Simulation summary

[r2SCAN+rVV10] cubic HfO₂ (111) deposited on PbSe (100): interface separation energy = 0.508 J m⁻², smallest cross-interface atomic separation = 2.45 Å, interfacial dipole energy = 0.353 eV
[r2SCAN+rVV10 with HSE06 band edges] FePt (001)/InGaP₂ (112) [zincblende (110)] interface (remark: this method failed a lab check: a barrier's change between two metals on one substrate): Schottky barrier height for electrons = 0.817 eV, Schottky barrier height for holes = 0.964 eV